{"formula": "Au1 Pt1 Ti6", "sg": "Pm-3, cubic", "xc": "r2SCAN+SOC", "density of states within about 0.4 eV of the Fermi energy [states/eV per atom]": 1.085}
{"formula": "Al1 As5 In7 Sb3", "sg": "Pm, monoclinic", "case": "neutral In antisite on the As site (In_As) (site 3 of 5), 32-atom cell, μ_i = μ_i(pure element)", "xc": "r²SCAN", "E_form [eV]": 2.05}
{"formula": "C5 Ti3 W1 Zr1", "sg": "R3m, rhombohedral", "xc": "r2SCAN+rVV10", "density of states within about 0.4 eV of the Fermi energy [states/eV per atom]": 0.242}
{"formula": "Co1 Sn2 Zr6", "sg": "P-62m, hexagonal", "case": "Sc replacing Zr (Sc_Zr) (13-fold site), site fraction 1/18", "xc": "PBEsol", "density of states within about 0.4 eV of the Fermi energy [states/eV per atom]": 1.046}
{"formula": "chalcopyrite-type ZnSiP2", "xc": "MACE-MPA-0 (machine-learned potential)", "polycrystalline shear modulus in the Voigt-Reuss-Hill approximation [GPa]": 43.56, "Hill-averaged Young's modulus [GPa]": 112.9, "C11 [GPa]": 135.1, "C12 [GPa]": 71.20, "C13 [GPa]": 73.37, "C33 [GPa]": 122.2}
{"formula": "Ge1 Mg2 O8 Si1 Zn2", "sg": "Cm, monoclinic", "xc": "r²SCAN", "mixing energy relative to MgZnSiO4 and MgZnGeO4 in the Cm structure [meV per atom]": 0.809}
{"formula": "Ge1 Hf1 Pd1", "sg": "P63mc, hexagonal", "case": "neutral Hf-site vacancy (V_Hf), 36-atom cell, μ_i = μ_i(pure element)", "xc": "PBEsol", "E_form [eV]": 3.14}
{"formula": "F11 Na1 Ti1 Zr2", "sg": "C2/m, monoclinic", "case": "Cl replacing F (Cl_F) (site 1 of 5), site fraction 1/22", "xc": "PBEsol", "density of states within about 0.4 eV of the Fermi energy [states/eV per atom]": 0.328, "spin polarization ratio near the Fermi energy [%]": 80.74, "total spin moment m_s of the cell [μB]": 4, "maximum local spin moment [μB]": 1.265}
{"formula": "Ga5N2P2As", "sg": "Imm2", "case": "(100) surface, 3.6 Å film", "xc": "LDA", "remark": "doubtful: it includes the strain energy of another functional's geometry", "γ_surf [J/m2]": 0.76}
{"formula": "(110) Cr1 Cs2 F6 surface", "sg": "Fm-3m, cubic", "case": "12.6 Å thick", "xc": "r²SCAN", "net magnetic moment μ [μ_B/atom]": 0.22}
{"formula": "Pt1 S2", "sg": "R-3m, rhombohedral", "case": "ultrathin sheet, 1 ML", "xc": "rev-vdW-DF2", "E_vac − E_CBM [eV]": 4.80}
{"formula": "BaSr2In3Sn3H3", "sg": "R3", "xc": "PBEsol", "m_e* [m0]": 0.20}
{"formula": "Ga1 La3", "sg": "P63/mmc, hexagonal", "case": "Al replacing Ga (Al_Ga), site fraction 1/6", "xc": "WC", "remark": "doubtful: it includes the strain energy of another functional's geometry", "substitution energy E_sub [eV]": 0.34}
{"formula": "Ge1 S2", "sg": "Fdd2, orthorhombic", "case": "Fe replacing Ge (Fe_Ge) (site 1 of 2), site fraction 1/12", "xc": "PBEsol", "remark": "doubtful: it relaxed to a cell whose proportions differ from the given one's by over 8%", "substitution energy E_sub [eV]": 1.52}
{"formula": "(100) Hf2 Mg1 Ni2 surface", "sg": "P4/mbm, tetragonal", "case": "3.6 Å thick", "xc": "HSE06", "WF [eV]": 3.53}
{"formula": "(11-20) La1 Si2 Sr1 Zn2 surface", "sg": "P-3m1, trigonal", "case": "6.3 Å thick", "xc": "r²SCAN", "average nearest-neighbor distance ⟨d_NN⟩ [Å]": 2.668, "distance between the top and bottom atomic planes of the slab [Å]": 4.481, "separation of the closest pair of atoms [Å]": 2.392}
{"formula": "Au1 In1 Sb1", "sg": "P3m1, trigonal", "case": "neutral In-site vacancy (V_In), 27-atom supercell", "xc": "HSE06", "density of states within about 0.4 eV of the Fermi energy [states/eV per atom]": 0.432}
{"formula": "TiPt2Ga", "sg": "Pmmn", "case": "Zn substituting for Ga, 1 in 8", "xc": "r2SCAN+D3(BJ)+SOC", "density of states within about 0.4 eV of the Fermi energy [states/eV per atom]": 0.521}
{"formula": "Fe1 Ge1 Yb1", "sg": "C2/m, monoclinic", "xc": "PBEsol+SOC", "remark": "4f moments left out", "density of states within about 0.2 eV of the Fermi energy [states/eV per atom]": 0.822, "maximum local spin moment [μB]": 1.208, "largest single-atom μ_orb (magnitude) [μB]": 0.033}
{"formula": "ZnTe", "sg": "P6422", "case": "Rh substituting for Zn, 1 in 12", "xc": "r²SCAN", "a-axis lattice constant [Å]": 4.232, "c-axis lattice parameter [Å]": 9.734, "⟨d_NN⟩ (dopant site, 4-fold coordination) [Å]": 2.739, "atomic volume change ΔΩ/Ω_0 [%]": -1.719}
{"formula": "Au4 Ga1 La2 Si3", "sg": "P-4m2, tetragonal", "xc": "r²SCAN", "a-axis lattice constant [Å]": 4.386, "c-axis lattice parameter [Å]": 10.36}
{"formula": "Ga2 Mg6 Zn1", "sg": "P-62m, hexagonal", "xc": "vdW-DF-C09", "density of states within about 0.4 eV of the Fermi energy [states/eV per atom]": 0.378}
{"formula": "(110) chalcopyrite CuBSe2 surface", "sg": "I-42d, tetragonal", "case": "9.3 Å thick", "xc": "PBEsol", "γ_surf [J/m2]": 0.35}
{"formula": "Al4 As3 P1", "sg": "I-42m, tetragonal", "xc": "r2SCAN+rVV10", "computed largest E_g near the Fermi energy [eV]": 1.657, "computed HOMO-LUMO gap [eV]": 1.657}